Au2AsP2 in C2/m; r2SCAN; density 8.78 g/cm³; ΔE vs. competing phases -31 meV per atom; energy of cohesion 3.45 eV per atom
HfTi$_2$Ir$_5$ in Amm2; r2SCAN; density 16.87 g/cm³; energy of cohesion 7.33 eV per atom; DOS(E$_F$) 0.478 per eV per atom
Pd5Hg2Sn in P4/mmm; PBEsol; density 13.39 g/cm³; ΔE vs. competing phases 14 meV per atom; DOS(E$_F$) 0.20 per eV per atom
Hf$_3$TaC$_4$ in Cmmm; r2SCAN; density 13.13 g/cm³; ΔE vs. competing phases -1 meV per atom; energy of cohesion 8.21 eV per atom; DOS(E$_F$) 0.17 per eV per atom
BaReO$_4$ in Cmcm; r2SCAN; density 7.71 g/cm³; ΔE vs. competing phases 53 meV per atom; energy of cohesion 5.81 eV per atom; DOS(E$_F$) 0.27 per eV per atom
Ag2BeSnTe4 in I-42m; r2SCAN+rVV10; density 5.95 g/cm³; ΔE vs. competing phases 59 meV per atom; energy of cohesion 3.14 eV per atom
Ti$_2$MoC$_3$ in P6$_3$/mmc; r2SCAN; density 6.24 g/cm³; ΔE vs. competing phases -16 meV per atom; energy of cohesion 7.07 eV per atom; DOS(E$_F$) 0.03 per eV per atom
mercury ferrite in Fd$\bar{3}$m; r2SCAN+U; density 7.31 g/cm³; ΔE vs. competing phases 64 meV per atom
CsNi$_4$Ge$_3$ in P4/mmm; r2SCAN+rVV10; density 6.63 g/cm³; ΔE vs. competing phases 168 meV per atom; energy of cohesion 4.20 eV per atom; DOS(E$_F$) 0.50 per eV per atom
MgRuAl$_2$ in P4/mmm; r2SCAN; density 4.85 g/cm³; energy of cohesion 4.22 eV per atom; DOS(E$_F$) 0.327 per eV per atom
TlScO$_3$ in R3c; r2SCAN; density 7.68 g/cm³; ΔE vs. competing phases 47 meV per atom; energy of cohesion 5.20 eV per atom
NaSr$_6$Ni$_8$Ir$_2$Zn$_3$Si$_2$ in P$\bar{3}$m1; r2SCAN+rVV10; density 5.70 g/cm³; ΔE vs. competing phases 37 meV per atom; energy of cohesion 4.00 eV per atom; DOS(E$_F$) 0.55 per eV per atom
ThRh$_2$As in Pna2$_1$; r2SCAN+rVV10; density 11.61 g/cm³; energy of cohesion 6.27 eV per atom; DOS(E$_F$) 0.464 per eV per atom
BaLa$_4$Y$_3$Sb$_3$Te$_5$ in P4/mmm; r2SCAN+rVV10; density 6.12 g/cm³; ΔE vs. competing phases 83 meV per atom; energy of cohesion 4.96 eV per atom; DOS(E$_F$) 0.38 per eV per atom
Ta$_4$Nb$_3$Te$_{14}$ in P3; r2SCAN+rVV10; density 8.00 g/cm³; ΔE vs. competing phases 23 meV per atom; energy of cohesion 4.69 eV per atom; DOS(E$_F$) 0.32 per eV per atom
Sc$_3$B$_2$C$_3$ in Cmmm; r2SCAN; density 3.49 g/cm³; ΔE vs. competing phases 175 meV per atom; energy of cohesion 6.44 eV per atom; DOS(E$_F$) 0.23 per eV per atom